Computed values

[r²SCAN] Sr2Cd(BO3)2 (C2/m, No. 12): heat of formation = -2.71 eV per atom
[r²SCAN] MgCoIrAl (F-43m, No. 216): heat of formation = -0.48 eV per atom
[r²SCAN] Ti3Nb3Ge2 (R32, No. 155): heat of formation = -0.40 eV per atom
[r²SCAN] Rb2Li3GaO4 (Ibam, No. 72): heat of formation = -1.93 eV per atom
[r²SCAN] CoIrGa2 (Fm-3m, No. 225): heat of formation = -0.34 eV per atom
[r²SCAN] SrPd2Sb2 (P21/m, No. 11): heat of formation = -0.83 eV per atom
[r²SCAN] Y2MnGa3 (P63/mmc, No. 194): heat of formation = -0.58 eV per atom
[r²SCAN] Sc5AuIn4 (P4/mmm): heat of formation = -0.60 eV per atom
[r²SCAN] Ag4Ga (Fdd2, No. 43): heat of formation = 0.02 eV per atom
[r²SCAN] Ta4Rh5Ga (Pmmm, No. 47): heat of formation = -0.53 eV per atom
[r²SCAN] Sc7Pd3 (P63mc): heat of formation = -0.53 eV per atom
[r2SCAN+U+rVV10] CuFeI4 (I-4, No. 82): heat of formation = -0.24 eV per atom